First-principles data

Crystal	Space group	Case	Method	Result
CaZn11	I41/amd	Hg incorporated on the Zn sublattice (site 3 of 3), site fraction 1/22	HSE06	density of states within about 0.4 eV of the Fermi energy 0.179 states/eV per atom
Ag2CuIn4	C2/m	(001)-oriented surface, slab thickness = 5.4 Å	PBEsol	theoretical band gap 0.0 eV
double perovskite Ba2LuIrO6	-	neutral vacancy on the O sublattice, relative to the pure elements, supercell of 30 atoms	MACE-MPA-0 (machine-learned potential)	defect formation enthalpy ΔHf 3.8 eV
Nb5Si3	I4/mcm	-	r2SCAN	density of states within about 0.4 eV of the Fermi energy 0.384 states/eV per atom